Simulation summary

* Se1 Te2 Ti3 [No. 155], in the Zr₃Te₂Se lattice: HSE06 calculated band gap 0.00 eV
* Na2Pd3O4 [Immm], +2% uniaxial strain along [001], other dimensions held: HSE06 calculated band gap 1.89 eV
* Ag1 Cu2 Sn1 [No. 119], in the AgCu₂Al lattice: HSE06 calculated band gap 0.00 eV
* Au1 In1 Mg2 [No. 225]: r2SCAN+SOC calculated band gap 0.00 eV
* dehydroxylated pyrophyllite (Al₂Si₄O₁₁) [No. 2]: rVV10 calculated band gap 3.91 eV
* ordered GaAlTe₀.₅S₁.₅Se [No. 1]: HSE06 calculated band gap 2.79 eV
* RuWCN [I41md], on the lattice of TiWCN: rev-vdW-DF2 calculated band gap 0.00 eV
* L10 VIr [No. 123]: revTPSS calculated band gap 0.00 eV
* ordered Cd₀.₇₅Zn₀.₂₅Se [No. 160], in the Cd₃ZnS₄ lattice: r2SCAN calculated band gap 1.37 eV
* NaAlSiO4 [I-4]: vdW-DF-cx calculated band gap 5.00 eV
* Al2 C1 Ti6 [No. 189]: HSE12s calculated band gap 0.00 eV
* CrMo2Ir6Zn3 [Cmmm]: WC calculated band gap 0.00 eV
* B1 Ga1 P2 [No. 115], (110)-plane biaxial strain: +2.4%, cell clamped out of plane: PBE0 calculated band gap 1.67 eV
* ordered Sr₂Cd₀.₅Hg₀.₅As₂ [No. 8], (001)-plane biaxial strain: -1%: optB88-vdW calculated band gap 0.22 eV
* ordered Mg₀.₅Zn₀.₅Se [No. 33]: LDA calculated band gap 1.96 eV
* Ba3As2P4N8O6 [P-1], +2.4% uniaxial strain along [001]: HSE06 calculated band gap 5.26 eV